Calculated properties

## BaMg2Zn2 in I4/mmm, #139
r2SCAN meta-GGA results
density: 4.04 g/cm³
cohesive energy: 1.83 eV/atom
states at Fermi level: 0.683 per eV per atom

## hafnon (hafnium(IV) silicate)
r2SCAN meta-GGA results
density: 6.95 g/cm³
energy above competing phases: -40 meV/atom
cohesive energy: 7.18 eV/atom
experimental value: density = 7 g/cm³ (tetragonal, 298 K)

## SrMnN in P4/nmm
r2SCAN meta-GGA results
density: 4.67 g/cm³
energy above competing phases: 191 meV/atom
cohesive energy: 3.77 eV/atom
states at Fermi level: 0.11 per eV per atom

## YAc3Te6 in P21/m, #11
r2SCAN+rVV10 results
density: 7.18 g/cm³
energy above competing phases: 5 meV/atom
cohesive energy: 4.95 eV/atom

## LiNi2SbO6 in R3, #146
r2SCAN meta-GGA results
density: 5.76 g/cm³
energy above competing phases: 65 meV/atom
cohesive energy: 4.45 eV/atom

## Ba2PdTeO6 in Fm-3m
DFT (PBE) results
density: 6.92 g/cm³
energy above competing phases: 80 meV/atom
cohesive energy: 4.52 eV/atom
states at Fermi level: 0.30 per eV per atom

## Zr8Ti in Pmmm, #47
r2SCAN meta-GGA results
density: 6.37 g/cm³
energy above competing phases: 20 meV/atom
cohesive energy: 5.56 eV/atom
states at Fermi level: 0.85 per eV per atom

## Sr5LaFeO8 in I4mm, #107
r2SCAN+U results
density: 5.35 g/cm³

## cubic perovskite MgCoH3
DFT (PBE) results
density: 4.00 g/cm³
energy above competing phases: 27 meV/atom
cohesive energy: 2.85 eV/atom
states at Fermi level: 0.20 per eV per atom

## Heusler Co2VAl
r2SCAN+rVV10 results
density: 7.00 g/cm³
energy above competing phases: -81 meV/atom
cohesive energy: 5.10 eV/atom
states at Fermi level: 0.28 per eV per atom

## Cs2PdH4 in P42/mnm, #136
r2SCAN+rVV10 results
density: 3.79 g/cm³
energy above competing phases: -23 meV/atom
cohesive energy: 2.54 eV/atom

## Pt2BrCl3 in P21
r2SCAN+D4 results
density: 6.52 g/cm³